Computed values

SrIrO4 (C2/c) / DFT-PBEsol / formation energy per atom -1.50 eV per atom
YGaSe2 (R-3m) / DFT-PBEsol / formation energy per atom -1.27 eV per atom
Ti3Nb3Pt2 (R32) / DFT-r2SCAN / formation energy per atom -0.64 eV per atom
LaTaO4 (Cmc21) / DFT-HSE06 / formation energy per atom -3.40 eV per atom
Zn3Cd3SnGe5As12 (P1) / r2SCAN+rVV10 (remark: doubtful: it includes the strain energy of another functional's geometry) / formation energy per atom -0.16 eV per atom
Hf6CuZn5 (Immm) / mBEEF (remark: doubtful: it includes the strain energy of another functional's geometry) / formation energy per atom -0.20 eV per atom
Cu4Cd2HfSnS8 (Amm2) / DFT-PBEsol (remark: doubtful: it relaxed to a cell whose proportions differ from the given one's by over 8%) / formation energy per atom -0.59 eV per atom
ordered Ge0.5Si0.5O2 (I41md) / WC / formation energy per atom -2.17 eV per atom
Ca2LaYGa4Si4 (C2/m) / r2SCAN+SOC (remark: doubtful: it includes the strain energy of another functional's geometry) / formation energy per atom -0.62 eV per atom
MoNi2Si3 (R3m) / DFT-PBEsol / formation energy per atom -0.31 eV per atom
ScIn3GaN5 (R3m) / r2SCAN+rVV10 / formation energy per atom -0.56 eV per atom
AuAl (Pnma) / r2SCAN+SOC / formation energy per atom -0.44 eV per atom; vs observed: AuAl (phase not stated): formation enthalpy -77.4 kJ/mol (assumed ordered)
Ba3Pd2PtMn3Ga3 (Cm) / DFT-r2SCAN / formation energy per atom -0.52 eV per atom
Ti3Au3Zn3AlGa2 (P-1) / DFT (LDA) / formation energy per atom -0.45 eV per atom
NbMo2Al12 (Cm) / mBEEF (remark: doubtful: it includes the strain energy of another functional's geometry) / formation energy per atom -0.24 eV per atom
Hf2Ni4ZnAl (P-3m1) / DFT-PBEsol / formation energy per atom -0.55 eV per atom
PtTa2Te5Se (Cm) / DFT-HSE06 (remark: doubtful: it includes the strain energy of another functional's geometry) / formation energy per atom -0.51 eV per atom
Co2RuNiCu3 (Amm2) / DFT-PBEsol / formation energy per atom 0.15 eV per atom
ZnGa2Se3Te (C2) / DFT-HSE06 / formation energy per atom -0.69 eV per atom
Ag3Pd2Sn (C2) / DFT-r2SCAN / formation energy per atom -0.15 eV per atom
Y6S3Te5Se (Cm) / r2SCAN+D3(BJ) / formation energy per atom -1.92 eV per atom
TaRh (Pmma) / r2SCAN+rVV10 (remark: doubtful: it includes the strain energy of another functional's geometry) / formation energy per atom -0.49 eV per atom
Mg3ZnIn2 (P4/mmm) / WC (remark: doubtful: it includes the strain energy of another functional's geometry) / formation energy per atom -0.09 eV per atom
YPdAs2 (P4/nmm) / DFT-HSE06 (remark: doubtful: it includes the strain energy of another functional's geometry) / formation energy per atom -1.03 eV per atom